First-principles data

[DFT-r2SCAN] YThO2N in P3m1, (11-20) surface: surface energy per unit area = 1.28 J m⁻²
[DFT-r2SCAN] lithium indium gallium telluride Li3In2GaTe6 in I-42d, #122, (106) face: surface energy per unit area = 0.35 J m⁻²
[r2SCAN+rVV10] Sr4Bi3 in I-43d, (100) surface (remark: perhaps lowered by a distortion): surface energy per unit area = 0.61 J m⁻²
[r2SCAN+rVV10] CdCu2GeTe3S(001) slab in Cm, #8: surface energy per unit area = 0.46 J m⁻²
[DFT-r2SCAN] Ti3SnO7 in P21/m, (101) surface: surface energy per unit area = 0.59 J m⁻²
[DFT-r2SCAN] thulium actinium scandium oxide TmAcSc2O6 in Pmc2_1, #26, (211) face: surface energy per unit area = 1.29 J m⁻²
[r2SCAN+rVV10] aluminum arsenide(010) slab in Pbam, #55: surface energy per unit area = 0.93 J m⁻²
[DFT-r2SCAN] intermetallic Sc4Hf2Tc3Al3(001) slab in P4/mmm, #123: surface energy per unit area = 1.41 J m⁻²
[DFT-r2SCAN] sodium yttrium cadmium sulfide NaYCd2S4 in P-3m1, #164, (01-14) face: surface energy per unit area = 0.55 J m⁻²
[r2SCAN+rVV10] barium bismuth oxide Ba3Bi4O12 in Im-3m, #229, (211) face: surface energy per unit area = 1.02 J m⁻²
[DFT-r2SCAN] spinel magnesium gallate(110) slab: surface energy per unit area = 1.67 J m⁻²
[DFT-r2SCAN] intermetallic Hf2Al3(151) slab in Fdd2, #43: surface energy per unit area = 1.91 J m⁻²